First-principles data

K2FeNiCl6 [C2] by DFT-HSE06 (remark: doubtful: it includes the strain energy of another functional's geometry) -> formation energy referenced to the C2/m phases of KFeCl3 and KNiCl3 -46.14 meV atom⁻¹